r²SCAN run on Ni8Rh6Zn (P-1) finished: resistivity times mean free path along worst axis = 13.7 ×10⁻¹⁶ Ω m², spin polarisation of current = 31 %